Calculated properties

Ba2SrTeO6 in R-3 by HSE06 hybrid DFT → calculated band gap 5.28 eV
Si3P4 in I-42m, no. 121 by r2SCAN meta-GGA → density 2.60 g/cm³, energy above competing phases 22 meV/atom, cohesive energy 4.09 eV/atom
Mg3K2Cs2F10 in I4/mmm, no. 139 by r2SCAN meta-GGA → shear modulus 29 GPa, Young's modulus 73 GPa
magnesium orthovanadate in R-3m, no. 166 by HSE06 hybrid DFT → energy of formation -2.66 eV/atom
RuNbB2 in Pnma, no. 62 by r2SCAN meta-GGA → net moment 0.00 μB/atom
Sn6Mg2Li2Na2B9N9Se16 in P-6m2, no. 187 by HSE06 hybrid DFT → calculated least direct gap 1.33 eV
lanthanum lutetium oxide (111) surface in Ibca, no. 73 by r2SCAN meta-GGA → surface energy 0.83 J/m2
Ti2ThRbO6 in Pm-3m, no. 221 by r2SCAN meta-GGA → shear modulus 95 GPa, Young's modulus 243 GPa
Ta8Zn3 in C2/m by r2SCAN meta-GGA → density 14.52 g/cm³, energy above competing phases 101 meV/atom, cohesive energy 6.17 eV/atom, states at Fermi level 1.03 per eV per atom
calcium oxide in P63/mmc, no. 194 by r2SCAN meta-GGA → hole mass in the lightest direction 0.50 mₑ, hole mass in the heaviest direction 3.56 mₑ, holes' distance to the next band at their edge 0.39 eV
Ba3Si4Se in Pnma, no. 62 by r2SCAN meta-GGA → density 3.96 g/cm³, energy above competing phases 31 meV/atom, cohesive energy 4.33 eV/atom
Bi2O2(SO4) in C2/c, neutral Bi vacancy, Bi-rich by r2SCAN meta-GGA → defect formation energy 6.19 eV
barium bismuthate in P-1, no. 2 by GGA-PBEsol → density 7.83 g/cm³, energy above competing phases 54 meV/atom, states at Fermi level 0.07 per eV per atom; vs measured: BaBiO3 (orthorhombic): density = 7.88 g/cm³
Mg7Ac4Ge6 (31-4) surface in C2/m, no. 12 by r2SCAN meta-GGA → work function 3.37 eV
ScIrS3 in R-3, Mg on Sc's site by the study of a defect (r²SCAN, against HSE06's band edges) → dopant's formation energy in mid-gap 0.22 eV
SnBa2Se3F2 in Pnma, no. 62 by r²SCAN+rVV10 → net moment 0.00 μB/atom